According to r2SCAN+rVV10, Cr2FeRuN (#123) (-1% biaxial strain in the (110) plane) has a mean density of states in a window of roughly ±0.2 eV centred on E_F of 1.087 states/eV per atom.
According to SCAN, HfTiGe2Si2 (#5) (+1.6% uniaxial strain along [001], other dimensions held) has a mean density of states in a window of roughly ±0.2 eV centred on E_F of 0.337 states/eV per atom.
According to revTPSS, TiMoS4 (#187) (remark: doubtful) has a mean density of states in a window of roughly ±0.2 eV centred on E_F of 0.196 states/eV per atom.
At the PBE level, L10 ZnPd (P4/mmm) (on the lattice of FePd) shows a mean density of states in a window of roughly ±0.2 eV centred on E_F of 0.281 states/eV per atom, an average Fermi velocity of 9.758 10⁵ m/s, a directionally averaged bare plasma frequency of 7.596 eV, an intraband plasma frequency ω_p (E ∥ ab) of 6.708 eV, a ħω_p,c of 9.117 eV and a product of resistivity and electron mean free path, averaged over directions of 9.197 10⁻¹⁶ Ω m².
At the SCAN level, MoNbN2 (P4/mmm) shows a mean density of states in a window of roughly ±0.2 eV centred on E_F of 0.585 states/eV per atom and an average Fermi velocity of 5.747 10⁵ m/s.
According to PW91, PbBi (#123) (-2% biaxial strain in the (110) plane) has a mean density of states in a window of roughly ±0.2 eV centred on E_F of 0.519 states/eV per atom and an average Fermi velocity of 10.90 10⁵ m/s.
At the r2SCAN level, TiTaO4 (#166) shows a mean density of states in a window of roughly ±0.2 eV centred on E_F of 0.669 states/eV per atom, a spin polarisation in the vicinity of the Fermi level of 98.93 % and a largest local spin magnetic moment μ_spin of 0.863 Bohr magnetons.
At the PBE+D3(BJ) level, TaWSe4 (#187) shows a mean density of states in a window of roughly ±0.2 eV centred on E_F of 0.418 states/eV per atom.